First-principles data

compound  system  method  remark  result
H_i near the a-HfO₂/a-SiO₂ interface  2.5 Å inside a-SiO₂ from interface 2, coordinated by 1 O (q = +1) or 1 Si (q = -1)  TASK  one site in one model; a metastable level in HSE06; includes a wider rearrangement of the stack; the H stays a proton, with its electrons on the stack's own atoms; the same calculation in HSE06 missed its lab check  transition level above valence band of amorphous HfO2 (+1/0) 4.45 eV
H_i near the a-HfO₂/a-Al₂O₃ interface  4.6 Å inside a-Al₂O₃ from interface 2, coordinated by 1 O (q = +1) or 2 Al (q = -1)  DFT-HSE06  one site in one model; a metastable level; this method missed its lab check  transition level above valence band of amorphous HfO2 (+1/0) 5.30 eV; transition level below conduction band of amorphous HfO2 (+1/0) 0.25 eV; transition level above valence band of amorphous Al2O3 (+1/0) 5.24 eV; transition level below conduction band of amorphous Al2O3 (+1/0) 0.20 eV; transition level above valence band of amorphous HfO2 (0/-1) 2.21 eV; transition level below conduction band of amorphous HfO2 (0/-1) 3.35 eV